DFT results

Within LDA, a Cd(Al) center in Zr2InAl (space group P4/mmm, no. 123) (1 in 8) is found to have an average DOS within approximately ±0.4 eV of the Fermi level of 0.691 states/eV per atom.
an InGa3N2Sb2(11-20) slab (space group R3m, no. 160) (3.8 Å film) was studied in PBEsol, where its electron affinity (EA) equals 3.79 eV.
The (11-20) surface of Au2SnBi (space group P-6m2) (8.9 Å film) was studied in MS-PBEl, where its average DOS within approximately ±0.2 eV of the Fermi level equals 0.434 states/eV per atom.
A Va(Sr)× center in SrIrSi (space group P4/nmm, no. 129) (24-atom cell) was studied in PBEsol, where its average DOS within approximately ±0.4 eV of the Fermi level equals 0.508 states/eV per atom.
a Sc2SbTe(11-20) slab (space group R-3m, no. 166) (8.2 Å film) was studied in HSE06 (remark: doubtful: it includes the strain energy of another functional's geometry), where its E_surf equals 0.90 J/m².
Within PBEsol+SOC, a Ge(O) center (4-fold site) in BaZrO3 (space group I4/mcm, no. 140) (1 in 24) is found to have a net spin magnetic moment per cell of 1.992 Bohr magnetons, a maximum atom-resolved spin moment of 0.615 Bohr magnetons and a maximum on-site orbital magnetic moment (absolute value) of 0.021 Bohr magnetons.
Hf3Ti3Si4 (space group Amm2, no. 38) was studied in PET-MAD-S 1.6 (machine-learned potential), where its formation energy per atom equals -0.80 eV per atom.
Within HSE06, BaZn2Al2Ga3 (space group Cm, no. 8) is found to have a computed electronic band gap of 0.00 eV.
Within r²SCAN, a Ti(Nb) center in NbRuCu (space group I4mm, no. 107) (1 in 9) is found to have an average DOS within approximately ±0.4 eV of the Fermi level of 0.461 states/eV per atom.
a Ca3Ga4Si2(0 0 1) slab (space group C2/m, no. 12) (16.5 Å film) was studied in PBEsol, where its vacuum work function equals 3.79 eV.
a Ti4Nb4Rh(1 0 0) slab (space group I4/mmm, no. 139) (9.6 Å film) was studied in SG4 (remark: doubtful: it includes the strain energy of another functional's geometry), where its E_surf equals 2.18 J/m².
Within r²SCAN+SOC, a Ca3SnSe4(1 1 0) slab (space group P4/mmm, no. 123) (14.7 Å film) is found to have an E_surf of 0.39 J/m².
Within HSE06, F substituting for O (next to 1 Cd and 3 Zn) in Mg2CdZnO4 (space group P3m1) (1 in 16) is found to have a computed maximum gap around the Fermi energy of 1.577 eV and a computed ε(lowest unoccupied) − ε(highest occupied) of 0.000 eV.
In2Ga2Se3Te (space group Pm, no. 6) was studied in LDA, where its computed ε(lowest unoccupied) − ε(highest occupied) equals 0.133 eV.
a GaAlNSb(0 1 0) slab (space group Cc, no. 9) (11.2 Å film) was studied in optB88-vdW, where its electron affinity (EA) equals 4.10 eV.
Within r²SCAN+rVV10, a GaAl4As2Sb3(0 1 0) slab (space group Cm, no. 8) (4.2 Å film) is found to have an IP of 5.53 eV.